Crystal & Space group & System & Theory & Relative total energy of the half-Heusler polymorph in the random-phase approximation [meV atom⁻¹] & Absolute value of the energy difference ΔE with respect to the half-Heusler (C1_b) polymorph in the random-phase approximation [meV atom⁻¹] \\
\hline
NaZnP & No. 194 & type: half-Heusler & the RPA on a second structure type (on r²SCAN's orbitals) & 172 & 172 \\